| formula | case | functional | remark | energy required for removal at the least strongly held site found, any ligands being taken from the surface [eV] |
|---|---|---|---|---|
| initially bare Ni(100), after adsorbing 12.5 N per nm² | removal of one surface atom as Ni(g), 0.96 nm² cell | rev-vdW-DF2//r2SCAN+rVV10 | not checked against measurements; a lower structure may exist; a rebuilt layer, which a real surface needn't reach; an upper bound; its electronic state is in doubt; the slab may be too thin | 5.81 |